beta-Ga2O3 (element: O, hole: whole) was studied in r2SCAN, with a whole hole, where its first inflection of the O K edge with a whole hole equals 533.5 eV, its first peak of the O K edge with a whole hole equals 534.7 eV, its cross-section at the first peak of the O K edge with a whole hole equals 1.221 Mb and its tallest peak of the O K edge with a whole hole equals 534.7 eV.